With BEEF-vdW, we obtain for Ba2NbO4 [I4/mmm] a volume of 16.5 Å^3/atom.
Calculations on HgZn6Se7 [R3m] with r²SCAN yield an average electron effective mass of 0.10 m₀.
Calculations on Ba2ScBiO6 [R-3] (on the lattice of Pb2ScBiO6) with HSEsol yield a calculated minimum vertical band gap of 3.925 eV.
Calculations on orthorhombic CdHg2S2Se [#36] (P = 1.5 GPa) with HSE06 yield a calculated band gap of 0.87 eV.
Calculations on tetragonal CrPd4Au3 [#139] (ferromagnetic configuration) with r²SCAN (remark: doubtful: it includes the strain energy of another functional's geometry) yield a formation energy of -0.13 eV/atom.
With LDA, we obtain for Na2FeSnS4 [Fmm2] (on the lattice of Ag2FeSnS4) a largest local spin magnetic moment μ_spin of 2.920 μB.
Calculations on tetragonal FeIr2Zn [#123] (under biaxial strain of +2% in the (001) plane) with TPSS yield a density of electronic states g(E) within roughly 0.4 eV on either side of the Fermi level of 0.784 states/eV per atom and a largest local spin magnetic moment μ_spin of 2.524 μB.
With PBEsol, we obtain for V4C2GaSn [P-6m2] a volume of 12.3 Å^3/atom.
Calculations on SrCd5Se6 [C2/m] with HSE12 yield a calculated minimum vertical band gap of 1.904 eV.
With r2SCAN+SOC, we obtain for TlCuO2 [P63/mmc] a density of electronic states g(E) within roughly 0.2 eV on either side of the Fermi level of 0.504 states/eV per atom.
With DSH, we obtain for Ni2In-type strontium hydride a calculated band gap of 2.92 eV.
With PBEsol, we obtain for trigonal Zr6Ge2N [#162] a C33 of 184.7 GPa, a C44 of 23.41 GPa, a polycrystalline Poisson's ratio ν (Hill average) of 0.386, a longitudinal sound speed in the polycrystalline material of 4.577 km/s, a polycrystalline transverse sound velocity of 1.974 km/s and a θD from elastic constants of 245.2 K.
Calculations on orthorhombic AgAu4InSn2 [#25] with r²SCAN (remark: doubtful: it relaxed to a cell whose proportions differ from the given one's by over 8%) yield a volume of 21.0 Å^3/atom.
Calculations on orthorhombic Ti6MoCu [#65] with SG4 yield a calculated band gap of 0.00 eV.
With PBEsol, we obtain for orthorhombic Ag5Cu3 [#38] (+1.6% axial strain in the [010] direction) a density of electronic states g(E) within roughly 0.2 eV on either side of the Fermi level of 0.261 states/eV per atom and a tension-positive uniaxial stress of 1.282 GPa.
Calculations on MoIr2Co [Ama2] (+1% uniaxial strain along [100]) with PBEsol+DMFT yield a largest paramagnetic-state d-shell local moment at long times of 0.383 μB, a largest unscreened (instantaneous) d-shell local moment of 1.769 μB and a m*/m_band of 1.382.